* GaN (gallium nitride), interstitial Pt (Ptᵢ), M_tot = 0 μ_B at q = +4, M_tot = 1 μ_B at q = +3: r2SCAN meta-GGA (remark: one charge is never the lowest (negative U); one charge would lose its carrier to a band; from an extrapolated curve; such barriers missed their lab check, and real ones can be far lower) classical capture barrier from the configuration-coordinate curves (electron capture at charge +4) 1.52 eV